Computed values

Task: estimate the r2SCAN+rVV10//rev-vdW-DF2 result for HCOOH* dissociation to CHOH* + O* at the (10-11) surface of ruthenium (remark: the same calculation in rev-vdW-DF2 missed its lab check).
Answer: activation barrier from the adsorbed reactant 0.64 eV and energy of the transition state relative to the gas-phase reactant -0.71 eV

Q: What does r2SCAN+rVV10//rev-vdW-DF2 give for the surface reaction HCl(ads) → Cl(ads) + H(ads) on Si-terminated t-WSi2(112), t = tetragonal (remark: the same calculation in rev-vdW-DF2 missed its lab check)?
A: The activation barrier from the adsorbed reactant is 0.22 eV and the energy of the transition state relative to the gas-phase reactant is -0.07 eV.

Q: What does RPBE//rev-vdW-DF2 give for the dissociation of adsorbed SiH2SiH2 into 2 adsorbed SiH2 on Si-terminated IrSi(011) (lattice parameters b < a < c) (remark: an adsorbate has partly split; a pose with a barely broken bond is lower)?
A: The activation barrier from the adsorbed reactant is 0.52 eV.

Task: estimate the r2SCAN+rVV10//rev-vdW-DF2 result for the reaction NiCp2* → Ni(cyclo[CCHCHCHCH])(Cp)* + H* on Ni(111) (remark: the same calculation in rev-vdW-DF2 missed its lab check).
Answer: activation barrier from the adsorbed reactant 0.91 eV and energy of the transition state relative to the gas-phase reactant -0.72 eV

Q: What does rev-vdW-DF2 give for the elementary step C2* → 2C* on CoAl(110) terminated by both Al and Co (remark: this method missed its lab check; the program warned about an electronic state; the saddle has no imaginary mode on a rigid slab; the surface itself rearranges)?
A: The activation barrier from the adsorbed reactant is 1.18 eV.

Task: estimate the r2SCAN+rVV10//rev-vdW-DF2 result for the reaction SiH2SiH2* → 2 SiH2* on Si-terminated PtSi(011) (axes b < a < c) (remark: the same calculation in rev-vdW-DF2 missed its lab check).
Answer: activation barrier from the adsorbed reactant 1.03 eV

Q: What does optB88-vdW//rev-vdW-DF2 give for the loss of one H atom from adsorbed CH2 to the Ir(111) surface, leaving CH* and H*, at a carbon precoverage of 3.9 atoms per nm² (1.03 nm² cell) (remark: the same calculation in rev-vdW-DF2 missed its lab check on clean surfaces' barriers; an adsorbed state may be short-lived; the search may have missed a lower arrangement of the layer)?
A: The activation barrier from the adsorbed reactant is 0.16 eV.

Q: What does optB88-vdW//rev-vdW-DF2 give for the loss of one H atom from adsorbed N2H4 to the Mo(110) surface, leaving NH2NH* and H*, at a fluorine precoverage of 7.1 atoms per nm² (1.12 nm² cell) (remark: the same calculation in rev-vdW-DF2 missed its lab check on clean surfaces' barriers; the layer rearranges into a higher form than its reference, and a lower one may exist)?
A: The activation barrier from the adsorbed reactant is 0.98 eV, the reverse activation barrier from the separately adsorbed products is 1.57 eV and the energy of the transition state less that on the clean surface, both relative to the gas is 0.24 eV.

Task: estimate the optB88-vdW//rev-vdW-DF2 result for the elementary step CH3N(CH)CH2* → CH3NCH2* + CH* on RhAl(110) with mixed Al/Rh termination (remark: the same calculation in rev-vdW-DF2 missed its lab check).
Answer: activation barrier from the adsorbed reactant 1.34 eV

Task: estimate the RPBE//rev-vdW-DF2 result for loss of one H atom from adsorbed C2H5 to the surface, forming CH3CH* and H*, on Al-terminated CuAl2(001) (θ phase).
Answer: activation barrier from the adsorbed reactant 1.64 eV

Task: estimate the r2SCAN+rVV10//rev-vdW-DF2 result for the reaction SiH3SiH2SiH2* → SiH3SiH2* + SiH2* on Si-terminated TaSi2(10-12) (remark: the same calculation in rev-vdW-DF2 missed its lab check).
Answer: activation barrier from the adsorbed reactant 0.58 eV

Q: What does r2SCAN+rVV10//rev-vdW-DF2 give for the reaction SiClF2* → SiClF* + F* on Si-terminated MnP-type RhSi(011) (axes b < a < c) (remark: the same calculation in rev-vdW-DF2 missed its lab check)?
A: The activation barrier from the adsorbed reactant is 0.29 eV.